Calculated properties

DFT-LDA gives Sr$_{K}$ (10-fold site) in rhombohedral K$_{4}$CdAs$_{2}$ [R-3m] (1 out of 16) (remark: doubtful: it includes the strain energy of another functional's geometry) a ΔE$_{sub}$ of -0.35 eV.
SevenNet-0 (machine-learned potential) predicts that N$_{O}$ (site 2 of 7) in triclinic ScInSiGeO$_{7}$ [P1] (1 out of 21) has a ΔE$_{sub}$ of 4.83 eV.